crystal & space group & method & result & lab value \\
\hline
BaPt$_{5}$Si & P4/mmm & PBEsol & ρ 15.51 g/cm³; energy relative to competing phases 314 meV/atom; DOS at E$_{F}$ 0.48 per eV per atom & - \\
Sc$_{5}$SiTe$_{5}$ & C2/m & r²SCAN+rVV10 & ρ 5.14 g/cm³; energy relative to competing phases 33 meV/atom; cohesion energy 4.80 eV per atom; DOS at E$_{F}$ 0.27 per eV per atom & - \\
NaLiBeF$_{4}$ & Pnma & r2SCAN & ρ 2.54 g/cm³; energy relative to competing phases -1 meV/atom; cohesion energy 4.72 eV per atom & - \\
GaV2O4 & I41/amd & r2SCAN & ρ 5.36 g/cm³; energy relative to competing phases -24 meV/atom; cohesion energy 5.79 eV per atom; DOS at E$_{F}$ 0.17 per eV per atom & - \\
Ni$_{2}$AlO$_{4}$ & Fd$\bar{3}$m & r2SCAN & ρ 5.23 g/cm³; energy relative to competing phases 57 meV/atom; cohesion energy 5.33 eV per atom; DOS at E$_{F}$ 0.52 per eV per atom & - \\
9R diamond (C) & - & r2SCAN & ρ 3.53 g/cm³; cohesion energy 7.49 eV per atom & C (hexagonal diamond, P63/mmc): density 3.51 g/cm³ (theoretical density); C (phase not stated): cohesive energy 716.7 kJ/mol (sublimation enthalpy at 298 K) \\
Y$_{8}$N$_{7}$ & Fm$\bar{3}$m & r2SCAN & ρ 5.69 g/cm³; energy relative to competing phases 20 meV/atom; cohesion energy 6.25 eV per atom; DOS at E$_{F}$ 0.16 per eV per atom & - \\
ErHS & P$\bar{6}$m2 & r2SCAN & ρ 7.63 g/cm³; energy relative to competing phases -85 meV/atom & - \\
Li$_{4}$LaTe$_{4}$ & P$\bar{3}$m1 & r²SCAN+D4 & ρ 4.56 g/cm³; DOS at E$_{F}$ 0.575 per eV per atom & - \\
VRe$_{4}$N$_{3}$ & P6$_{3}$/mmc & r2SCAN & ρ 16.14 g/cm³; cohesion energy 6.54 eV per atom; DOS at E$_{F}$ 0.28 per eV per atom & - \\
W$_{3}$C$_{2}$ & R$\bar{3}$c & r2SCAN & ρ 16.34 g/cm³; cohesion energy 7.73 eV per atom; DOS at E$_{F}$ 0.61 per eV per atom & - \\
HfGeO$_{4}$ & I4$_{1}$/a & r²SCAN+rVV10 & ρ 8.50 g/cm³; energy relative to competing phases -21 meV/atom; cohesion energy 6.59 eV per atom & - \\
full-Heusler Co$_{2}$FeSn & - & OFR2 & ρ 9.32 g/cm³; DOS at E$_{F}$ 0.48 per eV per atom & - \\
Zn$_{2}$VO$_{4}$ & Imma & r²SCAN+U & ρ 5.52 g/cm³; energy relative to competing phases 20 meV/atom & Zn2VO4 (Fd-3m): density 5200 kg/m³, or 5.2 g/cm³ \\
Lu$_{3}$Pd$_{8}$Sb$_{4}$ & Fm$\bar{3}$m & r2SCAN & ρ 11.06 g/cm³; energy relative to competing phases 46 meV/atom; cohesion energy 4.56 eV per atom; DOS at E$_{F}$ 0.53 per eV per atom & - \\
Ca$_{3}$La$_{4}$Si$_{4}$S$_{5}$ & R$\bar{3}$m & r2SCAN & ρ 4.22 g/cm³; energy relative to competing phases -20 meV/atom; cohesion energy 5.28 eV per atom; DOS at E$_{F}$ 0.22 per eV per atom & - \\
AgTaTeO$_{6}$ & Pna2$_{1}$ & r2SCAN & ρ 7.25 g/cm³; energy relative to competing phases -27 meV/atom; cohesion energy 5.05 eV per atom & - \\
Sr$_{3}$LaBi$_{3}$ & R3c & r²SCAN+rVV10 & ρ 6.72 g/cm³; energy relative to competing phases -35 meV/atom; cohesion energy 3.72 eV per atom & - \\
TaV$_{2}$O$_{6}$(PO$_{4}$) & P4/n & r²SCAN+U & ρ 4.65 g/cm³; energy relative to competing phases 30 meV/atom & - \\
CsFeF$_{6}$ & R$\bar{3}$ & r²SCAN+U & ρ 3.77 g/cm³; energy relative to competing phases -73 meV/atom & - \\
Si$_{8}$C$_{8}$H$_{3}$ & P6$_{3}$ & r2SCAN & ρ 2.72 g/cm³; energy relative to competing phases 30 meV/atom; cohesion energy 5.79 eV per atom & - \\
Nd2BiO2 & I4/mmm & PBEsol & ρ 8.06 g/cm³; DOS at E$_{F}$ 0.14 per eV per atom & - \\
Na2CoF4 & Pbam & r2SCAN & ρ 3.59 g/cm³; energy relative to competing phases -4 meV/atom; cohesion energy 4.16 eV per atom & - \\
CsInTe$_{2}$ & C2/c & r²SCAN+rVV10 & ρ 4.85 g/cm³; energy relative to competing phases 38 meV/atom; cohesion energy 2.97 eV per atom & - \\
Cs2SrVO4 & P21/m & r²SCAN+U & ρ 4.56 g/cm³; energy relative to competing phases 50 meV/atom & - \\
Y$_{2}$S$_{3}$ & P$\bar{4}$m2 & r2SCAN & ρ 4.06 g/cm³; energy relative to competing phases 52 meV/atom; cohesion energy 5.78 eV per atom & Y2S3 (P21/m): cohesive energy 5.91 eV per atom (heats of formation); Y2S3 (δ, P21/m): density 3.87 g/cm³ \\
LiPd3H4 & Pbam & r2SCAN & ρ 7.47 g/cm³; energy relative to competing phases 44 meV/atom; cohesion energy 3.11 eV per atom; DOS at E$_{F}$ 0.19 per eV per atom & - \\
GaAl$_{3}$As$_{4}$ & P3m1 & r2SCAN & ρ 4.09 g/cm³; energy relative to competing phases 9 meV/atom; cohesion energy 3.71 eV per atom & - \\
Ba$_{3}$YRuO$_{6}$ & R$\bar{3}$c & r2SCAN & ρ 6.51 g/cm³; energy relative to competing phases 19 meV/atom; cohesion energy 5.79 eV per atom & - \\
HgZn$_{3}$ & Pm$\bar{3}$m & r2SCAN & ρ 9.96 g/cm³; energy relative to competing phases 136 meV/atom; cohesion energy 1.07 eV per atom; DOS at E$_{F}$ 0.29 per eV per atom & - \\
SrBiTi$_{2}$O$_{6}$ & Fm$\bar{3}$m & r2SCAN & ρ 6.73 g/cm³; energy relative to competing phases 167 meV/atom; cohesion energy 5.83 eV per atom; DOS at E$_{F}$ 0.42 per eV per atom & - \\
Bi$_{4}$Sb$_{2}$O$_{9}$ & Aem2 & r²SCAN+rVV10 & ρ 8.21 g/cm³; energy relative to competing phases 121 meV/atom; cohesion energy 4.07 eV per atom & - \\